compound & symmetry & case & method & remark & result \\
\hline
β-Si3N4 & P63/m & interstitial Si, charge -3, spin 1/2, about C3h symmetry, nucleus: N with 3 Si at 1.70 to 1.81 Å, 3.01 Å from the atom with the most spin, mean of 6 alike & r2SCAN on HSE06 geometries & in a test radical the isotropic part was over 25% off the all-electron value & isotropic ¹⁴N hfcc 4.59 MHz; ¹⁴N anisotropic hyperfine constant b (A∥ = a + 2b) 1.78 MHz \\
3C-SiC & F-43m & Ni on Si's site, charge -1, 3 unpaired electrons, no free-carrier scattering, 1e20 defects/cm³ & r2SCAN + T-matrix and Boltzmann transport & this method missed its lab check on dopants that give free carriers; the defect's scattering is probably a little low; leaves out scattering by the defect's spin or reorientation & average phonon-defect scattering rate at 2 THz due to force-constant changes only 0.043 ns⁻¹; average phonon-defect scattering rate at 3 THz due to force-constant changes only 0.23 ns⁻¹; average phonon-defect scattering rate at 4 THz due to force-constant changes only 0.78 ns⁻¹; average phonon-defect scattering rate at 6 THz due to force-constant changes only 6.4 ns⁻¹; average phonon-defect scattering rate at 8 THz due to force-constant changes only 72 ns⁻¹; average phonon-defect scattering rate at 12 THz due to force-constant changes only 65 ns⁻¹ \\
the gas-phase dissociation RhCl2Br → RhCl2 + Br & - & - & r2SCAN-D4//ωB97X-D3(BJ) & not checked against measurements; a ground state's spin is unsure & bond strength (BDE, 0 K) 1.90 eV \\
annealed hcp Ru(0001) surface with 7.9 randomly deposited C atoms per nm² & - & mean of 2 samples, 101 Å² surface cell & r2SCAN & - & mean Ru-C bond length between added atoms and substrate 1.94 Å \\